First-principles data

Calculations on rhombohedral ordered ZnSe₀.₅Te₀.₅ in R3m, No. 160 (uniaxial strain ε = -2% along [0001]) with RPBE yield a wavenumber of the lowest-lying optical phonon at the Brillouin zone centre (negative if imaginary) of 50.10 cm⁻¹.
With LDA, we obtain for zinc-blende aluminum phosphide ((110) in-plane biaxial strain of +2.4%) a wavenumber of the lowest-lying optical phonon at the Brillouin zone centre (negative if imaginary) of 414.6 cm⁻¹.
With r²SCAN, we obtain for a free-standing 2D crystal of titanium ditelluride (TiTe₂) a wavenumber of the lowest-lying optical phonon at the Brillouin zone centre (negative if imaginary) of 97.89 cm⁻¹.
With GGA-PBE, we obtain for Ag3Cl2Br in P-6m2 (on the lattice of Na3Cl2Br) a wavenumber of the lowest-lying optical phonon at the Brillouin zone centre (negative if imaginary) of -52.53 cm⁻¹.
Calculations on chalcopyrite lithium indium diselenide with GGA-PBE yield a wavenumber of the lowest-lying optical phonon at the Brillouin zone centre (negative if imaginary) of 62.74 cm⁻¹.
With MACE-MPA-0 (machine-learned potential), we obtain for trigonal MgCd₂S₂Se in P3m1, No. 156 a wavenumber of the lowest-lying optical phonon at the Brillouin zone centre (negative if imaginary) of 29.41 cm⁻¹.
With SevenNet-0 (machine-learned potential), we obtain for orthorhombic CoNiGeSi in Pmn2₁, No. 31 a wavenumber of the lowest-lying optical phonon at the Brillouin zone centre (negative if imaginary) of 99.87 cm⁻¹.
With SevenNet-l3i5 (machine-learned potential), we obtain for tetragonal Sr₂HfSi₂O₈ in P4bm, No. 100 a wavenumber of the lowest-lying optical phonon at the Brillouin zone centre (negative if imaginary) of -50.22 cm⁻¹.
Calculations on trigonal EuSnN₂ in P3m1, No. 156 with PET-OMat-S (machine-learned potential) yield a wavenumber of the lowest-lying optical phonon at the Brillouin zone centre (negative if imaginary) of 76.96 cm⁻¹.
With GGA-PBEsol, we obtain for tetragonal Zr₂CB in P4/mmm, No. 123 a wavenumber of the lowest-lying optical phonon at the Brillouin zone centre (negative if imaginary) of 193.0 cm⁻¹.
With PET-OMAD-S (machine-learned potential), we obtain for rock-salt TiN in Fm-3m (-0.75% uniaxial strain along [110]) a wavenumber of the lowest-lying optical phonon at the Brillouin zone centre (negative if imaginary) of 532.8 cm⁻¹.
With r²SCAN, we obtain for tetragonal TaRuCoAl in P4mm, No. 99 ((001) in-plane biaxial strain of +1.5%) a wavenumber of the lowest-lying optical phonon at the Brillouin zone centre (negative if imaginary) of 135.7 cm⁻¹.
Calculations on Co2Si in Fm-3m with LDA yield a wavenumber of the lowest-lying optical phonon at the Brillouin zone centre (negative if imaginary) of 243.7 cm⁻¹.
Calculations on TlAlAs2 in P4/mmm (at 1.5 GPa) with GGA-PBEsol yield a wavenumber of the lowest-lying optical phonon at the Brillouin zone centre (negative if imaginary) of 51.67 cm⁻¹.
Calculations on rhombohedral ScInGa₂O₆ in R3, No. 146 with SevenNet-l3i5+D3(BJ) (machine-learned potential) yield a wavenumber of the lowest-lying optical phonon at the Brillouin zone centre (negative if imaginary) of 144.8 cm⁻¹.
With PET-OMAD-S (machine-learned potential), we obtain for orthorhombic Ag₃Hg₃Sn₂ in Pmm2, No. 25 a wavenumber of the lowest-lying optical phonon at the Brillouin zone centre (negative if imaginary) of 22.01 cm⁻¹.